DFT results

rSCAN run on tellurium in Pm3̄m (remark: doubtful: it includes the strain energy of another functional's geometry) finished: ΔE (vs. P3121 phase) = 83.37 meV atom⁻¹
PET-OMat-S+D3(BJ) (machine-learned potential) run on selenium in P3₂21 finished: ΔE (vs. P3121 phase) = 57.57 meV atom⁻¹